[r2SCAN+U] AgPuF5 [C2/c, no. 15]: silver electric field gradient (Vzz) = 9.73 ×10²¹ V/m², quadrupole asymmetry parameter for silver = 0.65
[r2SCAN] Hf4SnC2Bi [P-6m2, no. 187]: tin electric field gradient (Vzz) = -31.4 ×10²¹ V/m², quadrupole asymmetry parameter for tin = 0.00, carbon electric field gradient (Vzz) = 0.13 ×10²¹ V/m², quadrupole asymmetry parameter for carbon = 0.00, bismuth electric field gradient (Vzz) = -43.6 ×10²¹ V/m², quadrupole asymmetry parameter for bismuth = 0.00